Calculated properties

Mg8MoSn7Sb15Te (P1); r2SCANh; total magnetic moment per atom 0.0 μB/atom
H2MgRa2S2 (I4/mmm), point defect K_Ra; derived from HSE06, and from the study of a defect (r2SCAN, against HSE06's band edges); depth of the dopant acceptor level from the nearest band edge 1.76 eV
Ta8SeS (P21/m); r²SCAN; calculated band gap 0.0 eV
Al16CrPb7S16Se16 (P2); HSEsol; density 4.62 g/cm³; E_hull (compound itself excluded from the hull) 32 meV/atom
CN3SrTh3 (I4/mmm); HSE; calculated band gap 0.0 eV
Hf2GeSi3 (Amm2); r²SCAN; total magnetic moment per atom 0.0 μB/atom
C7Cd3V14 (P-3m1); r²SCAN; surface energy weighted by Wulff facet area fractions 0.68 J m-2; proportion of the equilibrium particle surface occupied by the dominant facet type 83 %; flatness of the Wulff polyhedron 9.36; elongation of the equilibrium crystal habit 1; equilibrium crystal shape (ECS) sphericity Ψ 0.45
RhIrPt (Pmmn); r²SCAN; total magnetic moment per atom 0.0 μB/atom
Ca2Ge3Mg2O12Th (I41/acd); r2SCAN+U, scaled to measurement; Mn²⁺ emission energy (r2SCAN+U) 1.74 eV
Fe11O32P8Ti (P-1), carriers: electrons; HSE (remark: without spin-orbit coupling); HSE06 electron effective mass along the lightest direction 14.39 mₑ; largest principal electron effective mass (HSE06) 37.64 mₑ; assured m*_DOS,e (HSE06) 3.08 mₑ; n-type Fermi surface complexity factor Nv*K* from HSE06 0.1; assured HSE06 conduction-band complexity factor 0.1; minimum vertical separation between the two lowest conduction bands near the CBM (HSE06) 0.00 eV
GaO6Sc3 (R-3), (21-31) facet; r²SCAN; r2SCAN-calculated energy of nondissociative adsorption of H2 -0.16 eV
Br4CaK2 (Pbam); DD-r2SCANH with spin-orbit coupling; DD-r²SCANH Eg(min. direct) − Eg(fundamental) 0.00 eV